DFT results

crystal, case, functional, remark, "reactive chemisorption energy, gas-phase reference (negative = exothermic) [eV]"
SiH₂Cl₂ adsorbed on GaN(101̄0) carrying a single OH on every top-layer Ga and a single H on every top-layer N, "coverage 1.01 per nm², reacted: split into SiOH3Cl (with OH from the surface, unbound) and Cl (on Ga), 1 Si-Cl bond opened", r2SCAN+rVV10, not checked against measurements; other products may be lower, -1.50
"SiHCl₃ on OH/H-terminated Ge(100)-(2×1), one of each per dimer, with the OH groups all on one side of the dimer row", "coverage 0.78 per nm², reacted: split into SiOHCl3 (with OH from the surface, unbound) and H (on Ge), 1 Si-H bond opened", r2SCAN+rVV10, not checked against measurements; other products may be lower, -1.62
adsorbed SF₄ on a bare monoclinic ZrO₂ (1̄11) surface, "coverage 0.75 per nm², reacted: split into SF3 (on O and Zr) and F (on Zr), 1 S-F bond opened", rev-vdW-DF2//r2SCAN+rVV10, not checked against measurements; other products may be lower, -2.66
CoCp2 adsorbed on bare β-Ga2O3(010), "coverage 0.73 per nm², reacted: split into CoC5H5 (on O) and C5H5 (on Ga), 5 Co-C bonds opened", rev-vdW-DF2//r2SCAN+rVV10, "not checked against measurements; the surface is metastable, as it has a lower form; other products may be lower", -1.90
"trisilylamine adsorbed on fluorinated bixbyite In2O3(111), with 3.4 bridging F per nm²", "coverage 0.56 per nm², reacted: split into Si3NH8 (on O) and H (on O), 1 Si-H bond opened", rev-vdW-DF2//r2SCAN+rVV10, "not checked against measurements; electrons probably enter the slab's conduction band, so it's sensitive to the cell and method; other products may be lower", -2.51
ZrCl₄ precursor or reactant on an unpassivated β-Si₃N₄(101̄0) surface, "coverage 0.76 per nm², reacted: split into ZrCl2 (on N and Si) and 2 × Cl (on Si), 2 Zr-Cl bonds opened", RPBE-D3//r2SCAN+rVV10, not checked against measurements; other products may be lower, -6.38
HBr on wurtzite ZnO(0001) fluorinated with 5.6 nm⁻² bridging F, "coverage 0.92 per nm², reacted: split into Br (on Zn) and H (on O), 1 Br-H bond opened", RPBE-D3//r2SCAN+rVV10, not checked against measurements; the slab has an unscreened polarization field, -1.39
AlEt3 adsorbed on bare monoclinic HfO2(001), "coverage 0.95 per nm², reacted: split into AlC4H10 (on Hf and O) and C2H5 (on Hf), 1 Al-C bond opened", r2SCAN+rVV10, "not checked against measurements; counts from the monomer, though the vapour can be largely dimers; the surface is metastable, as it has a lower form; other products may be lower", -3.77